1. Ti6NbIn5 (Cmmm): DFT (r2SCAN) Curie Weiss temperature -21 K
2. CaMnSi (P4/nmm, tetragonal): DFT (r2SCAN) Curie Weiss temperature -1870 K
3. Ta3MoSeS7 (R3m): DFT (r2SCAN) Curie Weiss temperature 112 K
4. Ti3Cr2Ge3 (P63/mcm, hexagonal): DFT (r2SCAN) Curie Weiss temperature -449 K
5. CrRh2Zn (P4/mmm): DFT (r2SCAN) Curie Weiss temperature -291 K
6. ScFe2Ga2C (P4/mmm): DFT (r2SCAN) Curie Weiss temperature -175 K
7. MgMnN2 (R-3m): DFT (r2SCAN) Curie Weiss temperature -191 K
8. EuFe2Si2 (I4/mmm, tetragonal): r²SCAN+U Curie Weiss temperature 49 K
9. SrEuBr4 (P2/m, monoclinic): r²SCAN+U Curie Weiss temperature 0.45 K
10. La3YSb2 (Ibam, orthorhombic): DFT (r2SCAN) Curie Weiss temperature 235 K
11. Cr2AlC (R3m, rhombohedral): DFT (r2SCAN) Curie Weiss temperature -88 K
12. ZrTi4Co (C2/m, monoclinic): DFT (r2SCAN) Curie Weiss temperature 28 K
13. ScTiSb (I4/mmm, tetragonal): DFT (r2SCAN) Curie Weiss temperature -118 K
14. MgPt2RhO6 (Cmmm, orthorhombic): DFT (r2SCAN) Curie Weiss temperature 18 K
15. Mn2P3 (C2/m): DFT (r2SCAN) Curie Weiss temperature 66 K
16. VCoRh2 (P4/mmm, tetragonal): DFT (r2SCAN) Curie Weiss temperature -138 K, spin wave stiffness 1150 meV Å², exchange stiffness 14 pJ/m